monoclinic HfO2, Hg(Hf) center, charge -3, spin 1/2, about C1 symmetry, nucleus: Hf with 7 O at 2.06 to 2.21 Å, 3.89 Å from the atom with the most spin; PBEsol on HSE06 geometries (remark: this charge is never the stable one; the isotropic part lacks core polarization); isotropic component of the ¹⁷⁷Hf hyperfine tensor: 7.39 MHz; ¹⁷⁷Hf anisotropic hyperfine parameter b (A∥ = a + 2b): 0.78 MHz